Computed values

When an In atom (bonded to 5 O at 2.05 to 2.21 Å) in low-density a-InGaZnO$_{4}$ (ρ = 4.75 g/cm³) (defect-free, melt-quenched sample 1) is calculated with HSE06 on r2SCAN geometries (remark: such values missed their lab check, which had only other elements; a learned potential made the glass), the indium-115 quadrupolar coupling C_Q is 323 MHz.